r2SCAN gives a substitutional Ca impurity at the Ba site in BaAu5 [P6/mmm] (sublattice concentration 1/6) a substitutional energy of 0.40 eV. PET-OMAD-S (machine-learned potential) gives a substitutional P impurity at the C site (site 2 of 3) in Mo6C5 [C2/m] (sublattice concentration 1/15) a substitutional energy of 1.41 eV. PBE predicts that a substitutional Cd impurity at the Bi site in ScBiO2Te [I4mm] (sublattice concentration 1/5) has a substitutional energy of 0.15 eV. r2SCAN predicts that a substitutional As impurity at the Si site (next to 2 Ni, 1 Pd and 4 Pt) in Pt3Pd2Ni3Si4 [Pm] (sublattice concentration 1/8) has a substitutional energy of 1.25 eV. LDA predicts that a substitutional Co impurity at the Ni site (14-fold site) in Mg3Ni20B6 [Fm-3m] (sublattice concentration 1/20) (remark: doubtful: it includes the strain energy of another functional's geometry) has a substitutional energy of 0.39 eV. LDA predicts that a substitutional Sb impurity at the Pt site in TiPtSe4 [P-3m1] (sublattice concentration 1/6) (remark: doubtful: it includes the strain energy of another functional's geometry) has a substitutional energy of 0.57 eV. PBE+D3(BJ) gives a substitutional Nb impurity at the W site in WMoS2Se2 [P-6m2] (sublattice concentration 1/4) a substitutional energy of -0.98 eV. r2SCAN gives a substitutional W impurity at the Ti site in C49-TiSi2 (sublattice concentration 1/10) a substitutional energy of 1.97 eV. MACE-MPA-0 (machine-learned potential) predicts that a substitutional Ga impurity at the Pb site in PbTiO3 [Pm] (sublattice concentration 1/6) has a substitutional energy of 0.37 eV. PBE+D3(BJ) gives Bi substituting for Se in WSSe [P-6m2] (1 in 8) a substitutional energy of 2.43 eV. r2SCAN predicts that a substitutional Sb impurity at the Ge site (site 1 of 2) in HfZrGe2O8 [I-4m2] (sublattice concentration 1/6) (remark: doubtful: it includes the strain energy of another functional's geometry) has a substitutional energy of 3.82 eV. SevenNet-0+D3(BJ) (machine-learned potential) gives Te substituting for Cl in tetragonal LaOCl [P4/nmm] (1 in 8) a substitutional energy of 3.20 eV. PBEsol gives a substitutional As impurity at the Ge site in Mn2IrGe [F-43m] (sublattice concentration 1/8) a substitutional energy of 0.68 eV. SevenNet-0+D3(BJ) (machine-learned potential) gives a substitutional Se impurity at the O site in HfO2 [P-3m1] (sublattice concentration 1/18) a substitutional energy of 3.68 eV. LDA predicts that a substitutional As impurity at the Se site in PbSnSSe [P3m1] (sublattice concentration 1/9) (remark: doubtful: it includes the strain energy of another functional's geometry) has a substitutional energy of 0.91 eV. LDA predicts that Cd substituting for In (site 1 of 2) in ZnIn2Se4 [I-4] (1 in 10) has a substitutional energy of 1.04 eV. r2SCAN predicts that a substitutional Sb impurity at the Si site in sinoite (Si2N2O) (sublattice concentration 1/12) (remark: doubtful) has a substitutional energy of 6.47 eV. optB86b-vdW gives a substitutional Sn impurity at the Mo site in MoC [P6_3/mmc] (sublattice concentration 1/18) (remark: doubtful: it includes the strain energy of another functional's geometry) a substitutional energy of 4.32 eV. LDA gives a substitutional Fe impurity at the Al site in AlIn3N4 [P-43m] (sublattice concentration 1/4) (remark: doubtful: it includes the strain energy of another functional's geometry) a substitutional energy of 3.78 eV. PET-OMAD-S+D3(BJ) (machine-learned potential) predicts that a substitutional S impurity at the Se site in SbSeI [P2_1/c] (sublattice concentration 1/12) has a substitutional energy of -0.26 eV. r2SCAN predicts that a substitutional In impurity at the Ge site in GeSiCSn [P6_3mc] (sublattice concentration 1/8) has a substitutional energy of 1.36 eV. r2SCAN predicts that a substitutional In impurity at the Zn site (site 2 of 2) in Mg3CdZn2O6 [P3m1] (sublattice concentration 1/6) (remark: doubtful) has a substitutional energy of 1.00 eV. PBEsol predicts that a substitutional Cd impurity at the Al site (6-fold site) in InGaAl2Sb4 [P222] (sublattice concentration 1/8) has a substitutional energy of -0.11 eV. SevenNet-l3i5 (machine-learned potential) predicts that a substitutional O impurity at the N site (site 1 of 4) in alpha-Ge3N4 (sublattice concentration 1/16) has a substitutional energy of -1.19 eV. PET-OMat-S (machine-learned potential) gives a substitutional In impurity at the Ta site in TaNbSSe3 [P3m1] (sublattice concentration 1/4) (remark: doubtful: it includes the strain energy of another functional's geometry) a substitutional energy of 2.75 eV. PBEsol predicts that a substitutional Pd impurity at the Sn site (site 2 of 3) in HfSn3O8 [Pmmm] (sublattice concentration 1/6) has a substitutional energy of 4.32 eV. PBEsol gives Se substituting for P in BaZn2P2 [I4/mmm] (1 in 10) a substitutional energy of -0.36 eV. vdW-DF2 predicts that a substitutional Ag impurity at the Ca site in CaMgF4 [P4/mmm] (sublattice concentration 1/4) (remark: doubtful: it includes the strain energy of another functional's geometry) has a substitutional energy of 9.50 eV. PBEsol predicts that a substitutional Si impurity at the Ga site in Cu2GaAlO4 [P-3m1] (sublattice concentration 1/4) has a substitutional energy of -0.46 eV. r2SCAN predicts that a substitutional Mo impurity at the Ti site in TiSb2 [I4/mcm] (sublattice concentration 1/8) has a substitutional energy of 1.61 eV. PBE gives a substitutional Ir impurity at the Pd site in CaPdBr6 [R-3] (sublattice concentration 1/4) a substitutional energy of 0.04 eV. r2SCAN gives a substitutional Zr impurity at the Ti site in TiNbSi4 [F222] (sublattice concentration 1/6) a substitutional energy of 0.18 eV.